First-principles data

Si4O5N2 with an amorphous structure, one CO molecule, at the minimum-energy site of one simulation cell, centre 3.12 Å from the closest atom of the guest-free glass, closest contact O···O = 2.99 Å / r²SCAN+rVV10 (remark: not checked against measurements; a learned potential made the glass; for the intact gas, which may also react with the glass) / E(host + dissolved gas) − E(host) − E(free gas) -0.34 eV / ZPE correction to E_sol 0.03 eV